Simulation summary

[HSE06 on r2SCAN geometries] a-Ga-Zn-O (cation ratio Ga:Zn = 1:1), Zn atom (bonded to 4 O; 3.83 Å from the defect) at an O vacancy holding one H (charge +1; as H on metal; the missing O was bonded to 2 Ga and 1 Zn; nearest metals Ga at 1.8 Å, Zn at 2.0 Å, Ga at 2.8 Å, Ga at 3.5 Å and Ga at 3.6 Å) (remark: such values missed their lab check; a learned potential made the glass): ⁶⁷Zn quadrupolar coupling constant C_Q = 16.1 MHz
[LAK on r2SCAN geometries] a-In-Zn-O (cation ratio In:Zn = 1:3), Zn atom (bonded to 4 O; 2.58 Å from the defect) at interstitial H (charge -1; as H on metal; nearest metals In at 1.8 Å, Zn at 2.5 Å, Zn at 2.6 Å, Zn at 2.7 Å and Zn at 3.2 Å) (remark: such values missed their lab check; a learned potential made the glass; usually not the lowest form at this charge; the sign means little, as η is near 1): ⁶⁷Zn quadrupolar coupling constant C_Q = -14.5 MHz